{"compound": "InSb (indium monoantimonide)", "system": "(110) surface slab, about 9 Å thick", "method": "PBE+D2", "electron affinity [eV]": 3.9}
{"compound": "AlN (aluminium nitride)", "system": "(10-10) slab, 13.6 Å film", "method": "HSEsol", "electron affinity [eV]": 2.7, "observed": "AlN (P63mc): electron affinity 1.9 eV"}